BaAgAl₆ [#123]
functional: PET-OMAD-S (machine-learned potential)
isotropic shear modulus μ (Hill approximation): 31.91 GPa
polycrystalline Young's modulus (Hill): 81.33 GPa
C11: 100.4 GPa
C12: 23.26 GPa
C13: 49.13 GPa
C33: 102.0 GPa

Cu₃BrI₂ [#44]
functional: PET-OMat-S (machine-learned potential)
isotropic shear modulus μ (Hill approximation): 12.92 GPa
polycrystalline Young's modulus (Hill): 35.10 GPa
Voigt-Reuss-Hill Poisson ratio ν_VRH: 0.358
longitudinal sound speed in the polycrystalline material: 3.256 km/s
transverse acoustic velocity v_T in polycrystalline form: 1.530 km/s
Θ_D (elastic): 172.4 K

Ni₇Cu₂ [#189]
functional: r²SCAN
remark: doubtful
isotropic shear modulus μ (Hill approximation): 70.62 GPa
polycrystalline Young's modulus (Hill): 189.2 GPa
C11: 322.5 GPa
C12: 157.4 GPa
C13: 111.4 GPa
C33: 358.8 GPa

Cd₅ZnSe₅Te [#143]
functional: PET-OMat-S (machine-learned potential)
isotropic shear modulus μ (Hill approximation): 15.94 GPa
polycrystalline Young's modulus (Hill): 42.67 GPa
C11: 66.38 GPa
C12: 36.32 GPa
C13: 28.32 GPa
C33: 76.70 GPa

Pt₆HfGe₄ [#187]
functional: PET-OMat-S (machine-learned potential)
isotropic shear modulus μ (Hill approximation): 33.96 GPa
polycrystalline Young's modulus (Hill): 94.91 GPa
C11: 198.8 GPa
C12: 119.3 GPa
C13: 138.9 GPa
C33: 199.5 GPa

Cd₂MnO₃ [#164]
functional: PET-OMat-S (machine-learned potential)
isotropic shear modulus μ (Hill approximation): 47.06 GPa
polycrystalline Young's modulus (Hill): 125.8 GPa
C11: 195.9 GPa
C12: 99.44 GPa
C13: 92.23 GPa
C33: 198.8 GPa

Be₆CdHgSe₈ [#216]
functional: MACE-MPA-0 (machine-learned potential)
isotropic shear modulus μ (Hill approximation): 30.85 GPa
polycrystalline Young's modulus (Hill): 80.39 GPa
C11: 98.79 GPa
C12: 52.55 GPa
C44: 37.42 GPa
Voigt-Reuss-Hill Poisson ratio ν_VRH: 0.303

FeIr₃ [#221]
functional: PET-OMat-S (machine-learned potential)
remark: not the ground state
isotropic shear modulus μ (Hill approximation): 160.0 GPa
polycrystalline Young's modulus (Hill): 354.1 GPa
C11: 300.7 GPa
C12: 74.70 GPa
C44: 201.9 GPa
Voigt-Reuss-Hill Poisson ratio ν_VRH: 0.107

HfRh₃B [#221]
functional: r²SCAN
isotropic shear modulus μ (Hill approximation): 111.5 GPa
polycrystalline Young's modulus (Hill): 290.2 GPa
C11: 436.7 GPa
C12: 148.3 GPa
C44: 93.73 GPa
Voigt-Reuss-Hill Poisson ratio ν_VRH: 0.302

Ti₂Te [#194]
functional: PET-OMat-S (machine-learned potential)
isotropic shear modulus μ (Hill approximation): 48.95 GPa
polycrystalline Young's modulus (Hill): 123.6 GPa
C11: 123.8 GPa
C12: 52.24 GPa
C13: 64.46 GPa
C33: 193.9 GPa

Pt₆Mn₅Ru [#12]
functional: MACE-MPA-0 (machine-learned potential)
remark: not the ground state
isotropic shear modulus μ (Hill approximation): 73.49 GPa
polycrystalline Young's modulus (Hill): 193.5 GPa
Voigt-Reuss-Hill Poisson ratio ν_VRH: 0.317
longitudinal sound speed in the polycrystalline material: 4.373 km/s
transverse acoustic velocity v_T in polycrystalline form: 2.265 km/s
Θ_D (elastic): 306.5 K

L12 trinickel silicide
functional: MACE-MPA-0 (machine-learned potential)
isotropic shear modulus μ (Hill approximation): 96.77 GPa
polycrystalline Young's modulus (Hill): 251.7 GPa
C11: 292.1 GPa
C12: 169.1 GPa
C44: 131.2 GPa
Voigt-Reuss-Hill Poisson ratio ν_VRH: 0.300
measured: Young's modulus 139.3 GPa

NbNi₈ [#139]
functional: SevenNet-l3i5 (machine-learned potential)
isotropic shear modulus μ (Hill approximation): 64.89 GPa
polycrystalline Young's modulus (Hill): 175.0 GPa
C11: 298.4 GPa
C12: 115.2 GPa
C13: 163.6 GPa
C33: 251.0 GPa

LaBiSc₂O₆ [#31]
functional: MACE-MPA-0 (machine-learned potential)
isotropic shear modulus μ (Hill approximation): 70.10 GPa
polycrystalline Young's modulus (Hill): 181.6 GPa
highest phonon frequency at q = 0 for the cell used in the calculation: 609.2 cm-1
Voigt-Reuss-Hill Poisson ratio ν_VRH: 0.295
longitudinal sound speed in the polycrystalline material: 6.079 km/s
transverse acoustic velocity v_T in polycrystalline form: 3.278 km/s

Ni₅TlAs [#123]
functional: PET-OMat-S (machine-learned potential)
isotropic shear modulus μ (Hill approximation): 48.22 GPa
polycrystalline Young's modulus (Hill): 130.5 GPa
C11: 196.5 GPa
C12: 126.7 GPa
C13: 122.0 GPa
C33: 203.7 GPa

RhSn₂ [#70]
functional: PET-MAD-S 1.6 (machine-learned potential)
isotropic shear modulus μ (Hill approximation): 38.95 GPa
polycrystalline Young's modulus (Hill): 102.0 GPa
Voigt-Reuss-Hill Poisson ratio ν_VRH: 0.309
longitudinal sound speed in the polycrystalline material: 3.871 km/s
transverse acoustic velocity v_T in polycrystalline form: 2.036 km/s
Θ_D (elastic): 249.5 K

Y2Co3RuGe4 [P-4m2]
functional: PET-OMat-S (machine-learned potential)
isotropic shear modulus μ (Hill approximation): 60.74 GPa
polycrystalline Young's modulus (Hill): 156.6 GPa
C11: 193.1 GPa
C12: 72.37 GPa
C13: 98.84 GPa
C33: 190.0 GPa

AgCu₄NiIn₂ [#6]
functional: PET-OMat-S (machine-learned potential)
isotropic shear modulus μ (Hill approximation): 29.04 GPa
polycrystalline Young's modulus (Hill): 80.04 GPa
Voigt-Reuss-Hill Poisson ratio ν_VRH: 0.378
longitudinal sound speed in the polycrystalline material: 4.034 km/s
transverse acoustic velocity v_T in polycrystalline form: 1.784 km/s
Θ_D (elastic): 244.2 K

CO2 [P42/mnm], at 4 GPa
functional: rev-vdW-DF2
isotropic shear modulus μ (Hill approximation): 10.25 GPa
polycrystalline Young's modulus (Hill): 27.68 GPa
C11: 34.20 GPa
C12: 30.01 GPa
C13: 26.08 GPa
measured: CO2 (solid, Pa-3) at ambient pressure: Young's modulus 13.12 GPa (80 K)

Ba₂VO₃H [#71]
functional: r²SCAN
isotropic shear modulus μ (Hill approximation): 52.82 GPa
polycrystalline Young's modulus (Hill): 134.8 GPa
Voigt-Reuss-Hill Poisson ratio ν_VRH: 0.276
longitudinal sound speed in the polycrystalline material: 5.353 km/s
transverse acoustic velocity v_T in polycrystalline form: 2.978 km/s
Θ_D (elastic): 401.1 K

double perovskite Cs2CuBiCl6 [Fm-3m]
functional: PBEsol
isotropic shear modulus μ (Hill approximation): 11.21 GPa
polycrystalline Young's modulus (Hill): 30.44 GPa
Voigt-Reuss-Hill Poisson ratio ν_VRH: 0.358
longitudinal sound speed in the polycrystalline material: 3.363 km/s
transverse acoustic velocity v_T in polycrystalline form: 1.583 km/s

Al₂GeSe [#122], at 4 GPa
functional: PET-OMAD-S (machine-learned potential)
isotropic shear modulus μ (Hill approximation): 27.82 GPa
polycrystalline Young's modulus (Hill): 74.31 GPa
C11: 97.17 GPa
C12: 66.40 GPa
C13: 62.21 GPa
C33: 102.5 GPa

Al₅P₂AsSb₂ [#119]
functional: PET-OMAD-S+D3(BJ) (machine-learned potential)
isotropic shear modulus μ (Hill approximation): 32.37 GPa
polycrystalline Young's modulus (Hill): 84.19 GPa
C11: 116.6 GPa
C12: 38.07 GPa
C13: 56.45 GPa
C33: 97.72 GPa

monoclinic NaHO [P21/m]
functional: PBEsol
isotropic shear modulus μ (Hill approximation): 16.56 GPa
polycrystalline Young's modulus (Hill): 41.79 GPa
longitudinal sound speed in the polycrystalline material: 4.912 km/s
Θ_D (elastic): 423.0 K

SrAl₆Zn₄ [#187]
functional: MACE-MPA-0 (machine-learned potential)
isotropic shear modulus μ (Hill approximation): 25.99 GPa
polycrystalline Young's modulus (Hill): 68.22 GPa
C11: 91.84 GPa
C12: 47.45 GPa
C13: 43.51 GPa
C33: 92.36 GPa

MgTi₃Cu₄ [#166]
functional: SevenNet-0 (machine-learned potential)
isotropic shear modulus μ (Hill approximation): 23.09 GPa
polycrystalline Young's modulus (Hill): 64.30 GPa
C11: 139.4 GPa
C12: 85.32 GPa
C13: 78.25 GPa
C33: 136.8 GPa

NiCr₂SnO₆ [#146]
functional: rigid-ion Morse (force field)
isotropic shear modulus μ (Hill approximation): 100.2 GPa
polycrystalline Young's modulus (Hill): 258.4 GPa
C11: 346.6 GPa
C12: 146.7 GPa
C13: 136.3 GPa
C33: 316.6 GPa

MgPb4S3Se2 [I4/mmm]
functional: PBEsol
isotropic shear modulus μ (Hill approximation): 24.82 GPa
polycrystalline Young's modulus (Hill): 64.24 GPa
C11: 92.03 GPa
C12: 52.35 GPa
C13: 14.16 GPa

Ta₅VRhNi [#1], P1 order with 58% unlike pairs
functional: PET-OMat-S (machine-learned potential)
isotropic shear modulus μ (Hill approximation): 88.33 GPa
polycrystalline Young's modulus (Hill): 231.2 GPa
highest phonon frequency at q = 0 for the cell used in the calculation: 292.6 cm-1
relative energy vs. Pmm2 ordering: -4.209 meV per atom
Voigt-Reuss-Hill Poisson ratio ν_VRH: 0.309
longitudinal sound speed in the polycrystalline material: 4.732 km/s

Nb8Os [I4/mmm]
functional: PET-OMat-S (machine-learned potential)
isotropic shear modulus μ (Hill approximation): 42.72 GPa
polycrystalline Young's modulus (Hill): 119.3 GPa
C11: 279.9 GPa
C12: 142.2 GPa
C13: 148.6 GPa
C33: 281.0 GPa

Be2HgZnS4 [Cm]
functional: MACE-MPA-0 (machine-learned potential)
isotropic shear modulus μ (Hill approximation): 32.25 GPa
polycrystalline Young's modulus (Hill): 84.05 GPa
Voigt-Reuss-Hill Poisson ratio ν_VRH: 0.303
longitudinal sound speed in the polycrystalline material: 4.997 km/s
transverse acoustic velocity v_T in polycrystalline form: 2.655 km/s
Θ_D (elastic): 332.8 K

In4SnSb2Se [Aem2]
functional: PET-OMAD-S (machine-learned potential)
isotropic shear modulus μ (Hill approximation): 15.69 GPa
polycrystalline Young's modulus (Hill): 41.66 GPa
highest phonon frequency at q = 0 for the cell used in the calculation: 190.0 cm-1
relative energy vs. I4̄2m ordering: 8.454 meV per atom
Voigt-Reuss-Hill Poisson ratio ν_VRH: 0.327
longitudinal sound speed in the polycrystalline material: 3.311 km/s